Computed values

- GaAgSeS(1 1 0) surface [Cc], S-terminated, with Ga beneath, from the bulk band edges: r2SCAN electron affinity 4.83 eV
- NiGa2O4 [P4122], (110) surface, ending in half a plane of Ga over NiGaO4, from the bulk band edges: HSE06 electron affinity 3.39 eV
- BiOS(1 0 1) surface [I4/mmm], Bi-terminated, with O beneath, from the bulk band edges: r2SCAN+rVV10 electron affinity 3.58 eV
- TiBa3S5(1 0 1) surface [I4/mcm], terminated by half a layer of S, with Ba beneath, from the bulk band edges: r2SCAN+rVV10 electron affinity 3.58 eV